## T′-phase La$_{2}$CuO$_{4}$, molybdenum substitutional on lanthanum, site fraction 1/10
DFT (r2SCAN) results
density of states N(E) averaged over approximately E$_{F}$ ± 0.4 eV: 0.128 states/eV per atom
spin polarisation near the Fermi level: 9.76 %
total magnetic moment per cell: 1.345 Bohr magnetons

## Mo$_{2}$CrIr$_{5}$ (Amm2, #38), neutral chromium monovacancy, 32-atom simulation cell
DFT (PBEsol) results
density of states N(E) averaged over approximately E$_{F}$ ± 0.4 eV: 0.728 states/eV per atom

## ZrCu$_{2}$Sn (P6$_{3}$/mmc, #194), (10-10) surface plane, 7.4 Å slab
r2SCAN+SOC results
density of states N(E) averaged over approximately E$_{F}$ ± 0.2 eV: 0.456 states/eV per atom

## MoWIr₂Rh₆Ni₆ (No. 121)
DFT (r2SCAN) results
theoretical density: 13.11 g/cm3
mean nearest-neighbour distance: 2.619 angstrom
lattice parameter a: 5.243 angstrom
length of lattice vector c: 15.06 angstrom
mean interatomic distance between molybdenum and its 12 nearest neighbouring atoms: 2.645 angstrom
mean interatomic distance between tungsten and its 12 nearest neighbouring atoms: 2.642 angstrom